{"compound": "aqueous half-reaction [VO2Cl(OH)]⁻ + H2O + e⁻ ⇌ [VOCl(OH)3]²⁻", "method": "r2SCAN-D4/SMD//B3LYP-D4 with no outer waters and a literature proton hydration energy", "remark": "the same calculation in ωB97M-V/SMD missed its lab check; the method's mean absolute error on like measurements is 0.26 V", "standard half-cell reduction potential versus SHE [V]": -0.76}
{"compound": "aqueous half-reaction [CrF4(H2O)2]⁻ + e⁻ ⇌ [CrF4]²⁻ + 2 H2O", "method": "LC-ωPBE-D3(BJ)/SMD//B3LYP-D4 with no outer waters and a literature proton hydration energy", "remark": "the same calculation in ωB97M-V/SMD missed its lab check; the method's mean absolute error on like measurements is 0.44 V", "standard half-cell reduction potential versus SHE [V]": -1.03}
{"compound": "half-reaction [CoCl2(H2O)4]⁺(aq) + e⁻ → [CoCl2(H2O)4](aq)", "method": "ωB97M-V/C-PCM//B3LYP-D4 with no outer waters and a literature proton hydration energy", "remark": "the same calculation in ωB97M-V/SMD missed its lab check; a closed shell was kept, though an open one is lower", "standard half-cell reduction potential versus SHE [V]": 2.55}
{"compound": "aqueous half-reaction [MoOF3(H2O)2] + e⁻ ⇌ [MoF3(OH)2(H2O)]⁻", "method": "r2SCAN-D4/SMD//B3LYP-D4 with no outer waters and a literature proton hydration energy", "remark": "the same calculation in ωB97M-V/SMD missed its lab check; the method's mean absolute error on like measurements is 0.26 V", "standard half-cell reduction potential versus SHE [V]": -0.70}